Simulation summary

According to r²SCAN, BaSr6Mg6 in Immm has a CIELAB lightness L* of 84, a color coordinate a* of 3, a b* coordinate in CIELAB colour space of 5 and a chroma C* of 6.